DFT results

ordered AlAs0.5Sb0.5 (space group No. 115) / HSE06 / calculated band gap: 1.4 eV